{"compound": "Ba3Au4Ge4", "space_group": "Immm", "method": "r²SCAN", "average Bader charge of Ba [e]": 1.32, "average Bader charge of Au [e]": -0.79, "average Bader charge of Ge [e]": -0.21}
{"compound": "Ti2V4Al3", "space_group": "#12", "method": "r²SCAN", "plasma frequency ω_p [eV]": 2.10, "RMS Fermi velocity [×10⁵ m/s]": 1.99, "bulk resistivity × electron mean free path [×10⁻¹⁶ Ω m²]": 24.2, "minimum unscreened plasma frequency [eV]": 1.17, "maximum plasma energy ħω_p [eV]": 2.54, "product of bulk resistivity and mean free path (ρ_0λ) along the optimal axis [×10⁻¹⁶ Ω m²]": 16.6}
{"compound": "BaSrCaWO6", "space_group": "P-1", "method": "r2SCAN shifted to the HSE06 gap", "refractive index in the long-wavelength limit": 2.03, "high-frequency dielectric constant": 4.11, "refractive index at 589 nm": 2.08, "static electronic birefringence": 0.014, "birefringence Δn at 589 nm": 0.014, "Abbe number": 28}
{"compound": "AgNi(CO3)2", "space_group": "C2/c", "method": "r2SCAN+U shifted to the HSE06 gap", "refractive index at 589 nm at 16° to the c axis": 1.63, "refractive index for 589 nm light polarised at an angle of 32° to the a-axis": 2.51, "index of refraction for b-polarized light (589 nm)": 2.67}
{"compound": "CaLaCuTeS2", "space_group": "#63", "method": "r2SCAN+rVV10", "magnitude of C_Q(La) [MHz]": 37.5, "maximum lanthanum nuclear quadrupole resonance (NQR) frequency [MHz]": 8.01, "V_zz(Cu) [×10²¹ V/m²]": 2.17, "η_Q(Cu)": 0.61, "magnitude of C_Q(Cu) [MHz]": 11.6, "maximum copper nuclear quadrupole resonance (NQR) frequency [MHz]": 6.13}
{"compound": "TiFeIr2", "space_group": "#123", "method": "r²SCAN", "σ_abs/V for a small spherical nanoparticle in water at λ = 400–700 nm [μm²/μm³]": 6.9, "σ_abs/V for a small spherical nanoparticle in water at λ = 700–1350 nm [μm²/μm³]": 3.8}
{"compound": "Eu4Mg3H14", "space_group": "#189", "method": "r²SCAN", "m*_DOS (electrons) [m_e]": 2.4, "conduction band effective density of states N_c at 300 K [cm^-3]": 9.2e+19, "spacing of the two lowest conduction bands in the spin channel of the CBM [eV]": 0.00, "energy offset to the CBM of the other spin channel [eV]": 0.51, "valence band DOS mass [m_e]": 36, "valence band effective density of states N_v at 300 K [cm^-3]": 5.5e+21}
{"compound": "Pb2SeS", "space_group": "R-3m", "method": "r2SCAN+rVV10", "formation enthalpy [eV atom⁻¹]": -0.67}
{"compound": "FePaTcO6", "space_group": "#163", "method": "r2SCAN+U", "abs(m_spin) on Fe (SOC) [μB]": 3.99, "abs(m_spin) on Tc (SOC) [μB]": 1.50, "total spin moment M_spin with spin–orbit coupling (SOC) [μB per formula unit]": 2.00}
{"compound": "Ba20Ga5Ir7O44", "space_group": "#6", "method": "r²SCAN", "m*_DOS (electrons) [m_e]": 9.3, "conduction band effective density of states N_c at 300 K [cm^-3]": 7.2e+20, "spacing of the two lowest conduction bands in the spin channel of the CBM [eV]": 0.01, "hole effective mass [m_e]": 6.2, "valence band DOS mass [m_e]": 4.9, "valence band effective density of states N_v at 300 K [cm^-3]": 2.7e+20}
{"compound": "Nb3NiAl2N", "space_group": "#227", "method": "r²SCAN", "ε′(633 nm)": 0.34, "imaginary permittivity ε″ at 633 nm": 21}
{"compound": "Ca2Pd3Ga2", "space_group": "#12", "method": "r²SCAN", "mean Bader basin volume V_Bader of Ca [Å³]": 14.0, "mean Bader basin volume V_Bader of Pd [Å³]": 23.7, "mean Bader basin volume V_Bader of Ga [Å³]": 18.7}